First-principles data

With r2SCAN, from the optical spectrum, we obtain for MgCu4Sn-type YMgNi4 a plasma energy of the free electrons of 3.59 eV.

With r2SCAN, from the optical spectrum, we obtain for rhombohedral ordered Hf0.5Ti0.5N (space group R-3m, rhombohedral) a plasma energy of the free electrons of 7.12 eV.

Calculations on HfNb3C4 (space group Pm-3m) with r2SCAN, from the optical spectrum yield a plasma energy of the free electrons of 6.74 eV.

With r2SCAN, from the optical spectrum, we obtain for cubic Ca3AuN (space group Pm-3m, cubic) a plasma energy of the free electrons of 3.50 eV.

With r2SCAN+rVV10, from the optical spectrum, we obtain for monoclinic Ca5Au4 (space group P21/c, monoclinic) a plasma energy of the free electrons of 2.89 eV.

Calculations on monoclinic Ca2RuGe2 (space group C2/m, monoclinic) with r2SCAN+rVV10, from the optical spectrum yield a plasma energy of the free electrons of 2.63 eV.

Calculations on Ti6Ni7 (space group I4/mmm) (wavelength: 633, thickness: 10) with r2SCAN, from the optical spectrum yield a plasma energy of the free electrons of 2.41 eV.

Calculations on Sr5Ti5O13 (space group P-1) with r2SCAN, from the optical spectrum yield a plasma energy of the free electrons of 1.38 eV.

With r2SCAN, from the optical spectrum, we obtain for tetragonal RhCu2Al7 (space group P4/mnc, tetragonal) a plasma energy of the free electrons of 3.50 eV.

Calculations on orthorhombic Sc7Pd2Te2 (space group Imm2, orthorhombic) with r2SCAN, from the optical spectrum yield a plasma energy of the free electrons of 2.01 eV.

Calculations on Ta4AlC3 MAX phase with r2SCAN, from the optical spectrum yield a plasma energy of the free electrons of 3.53 eV.

With r2SCAN, from the optical spectrum, we obtain for tetragonal Sc4TiN5 (space group I4/mmm, tetragonal) a plasma energy of the free electrons of 3.55 eV.

Calculations on orthorhombic Sc7Ni2Te2 (space group Imm2, orthorhombic) with r2SCAN, from the optical spectrum yield a plasma energy of the free electrons of 2.07 eV.

Calculations on cubic AuBe2 (space group Fd-3m, cubic) (wavelength: 633, thickness: 10) with r2SCAN, from the optical spectrum yield a plasma energy of the free electrons of 6.22 eV.

Calculations on cubic Os3Sn7 (space group Im-3m, cubic) with r2SCAN, from the optical spectrum yield a plasma energy of the free electrons of 2.58 eV.

With r2SCAN, from the optical spectrum, we obtain for CaBe2Ge2-type PrNi2As2 a plasma energy of the free electrons of 3.93 eV.